Calculated properties

MgSi2B12 [Imma] by r²SCAN → theoretical density 2.49 g cm⁻³, energy relative to the most stable decomposition products 73 meV atom⁻¹, crystal binding energy relative to isolated atoms 5.75 eV atom⁻¹
KLaMg4Zn12N12 [P312] by r2SCANh → theoretical density 5.81 g cm⁻³
CaSiO3 [C2/c] by r²SCAN → ΔHf -3.23 eV atom⁻¹ [lab value: CaSiO3 (pseudowollastonite (α)): formation enthalpy = -377.4 kcal/mol (298 K)]
YSiTe3 [P-31m] by HSE06+D3 → theoretical band gap 1.12 eV
MgSiP2 [Pna21] by the study of doping limits (r2SCAN, against HSE06's band edges) → E_pin(p-type) − E_VBM 0.36 eV, n-type doping limit (E_CBM − EF) 0.14 eV, larger of the n-type and p-type doping limits 0.36 eV
TlCo3S5 [P21/m] by r2SCAN+rVV10 → bulk modulus K 83 GPa
CsNa2Ge3S6 [P-1] by HSEsol → theoretical band gap 2.76 eV
Sc2Hf5Ti2N10 [C2/m], He interstitial by r²SCAN (remark: in a cell of 38 atoms) → binding energy of an extra helium atom to the host lattice -0.73 eV, ΔV_rel(He_i) 1.5 Å^3